## pristine copper (111) substrate, C atom (bonded to 2 H, N and C) of intact adsorbed AlH3(NEtMe2), coverage 1.14 per nm²
r2SCAN on r2SCAN+rVV10 geometries results
remark: at best metastable, as a reacted form is lower
Bader charge of C (ground state): 0.31 e

## bare (11-20) face of 4H-SiC, C atom (bonded to 2 H, C and S) of intact adsorbed EtSH, coverage 0.93 per nm²
r2SCAN on r2SCAN+rVV10 geometries results
remark: at best metastable, as a reacted form is lower; less sure, as electrons probably drifted into a level that the hole pulls down
Bader charge of C (with the core hole, counting its charge): -1.08 e
adsorbate's gain of Bader electrons with the core hole (which overstates the charge transfer): 0.31

## (101) surface of α-cristobalite SiO2 with a single-silanol density of 4.9 nm⁻², C atom (in C8H17CoN2; bonded to 3 H and C; C-C 1.52 Å; one of 4 alike) of the adsorbed product of the step O-H* + Co(iPr-amd)2 → O-Co(iPr-amd)* + HiPr-amd (iPr-amd = N,N'-diisopropylacetamidinato), coverage 0.61 per nm²
r2SCAN on r2SCAN+rVV10 geometries results
remark: the product may have lower forms
Bader charge of C (ground state): -0.01 e
Bader charge of C (with the core hole, counting its charge): -1.10 e
adsorbate's gain of Bader electrons with the core hole (which overstates the charge transfer): 0.07
range of the initial-state C 1s shifts over the like atoms (highest less lowest): 0.22 eV

## hydroxylated monoclinic HfO2(-111), with 2.3 terminal OH and 2.3 bridging OH per nm², C atom (bonded to 3 H and N) of intact adsorbed HNEtMe, coverage 0.76 per nm²
r2SCAN on r2SCAN+rVV10 geometries results
Bader charge of C (ground state): 0.34 e
Bader charge of C (with the core hole, counting its charge): -0.76 e
adsorbate's gain of Bader electrons with the core hole (which overstates the charge transfer): 0.12

## pristine p(2×2)-reconstructed Ge(100) with buckled dimers, C atom (in C2H6Al; bonded to 3 H and Al; one of 2 alike) of the adsorbed product of the step AlMe3 → AlMe2* + Me*, coverage 0.78 per nm²
r2SCAN on r2SCAN+rVV10 geometries results
remark: the product may have lower forms
Bader charge of C (ground state): -0.71 e
Bader charge of C (with the core hole, counting its charge): -1.38 e
adsorbate's gain of Bader electrons with the core hole (which overstates the charge transfer): 0.20

## hydroxylated anatase TiO2(001), with 4.7 terminal OH per nm², C atom (bonded to 2 H and 2 C) of intact adsorbed Si(nPr)(OMe)3, coverage 0.78 per nm²
r2SCAN on r2SCAN+rVV10 geometries results
remark: the real surface's full reconstruction is left out
Bader charge of C (ground state): 0.07 e
Bader charge of C (with the core hole, counting its charge): -1.05 e
adsorbate's gain of Bader electrons with the core hole (which overstates the charge transfer): 0.12

## pristine tantalum (110) substrate, C atom (in C6H18N3Ti; bonded to 3 H and N; C-N 1.47 Å; one of 5 alike) of the adsorbed product of the step Ti(NMe2)4 → Ti(NMe2)3* + NMe2*, coverage 0.81 per nm²
r2SCAN on r2SCAN+rVV10 geometries results
remark: the product may have lower forms
Bader charge of C (ground state): 0.28 e
Bader charge of C (with the core hole, counting its charge): -0.81 e
adsorbate's gain of Bader electrons with the core hole (which overstates the charge transfer): 0.61
range of the initial-state C 1s shifts over the like atoms (highest less lowest): 0.39 eV

## hydroxylated α-Al2O3(0001) surface with 15.3 bridging OH groups per nm², C atom (in a molecule with no bond to the surface; bonded to N and 2 C; C-N 1.37 Å, C-C 1.40 to 1.41 Å) of intact adsorbed benzotriazole, coverage 0.73 per nm²
r2SCAN on r2SCAN+rVV10 geometries results
Bader charge of C (ground state): 0.39 e
Bader charge of C (with the core hole, counting its charge): -0.84 e
adsorbate's gain of Bader electrons with the core hole (which overstates the charge transfer): 0.09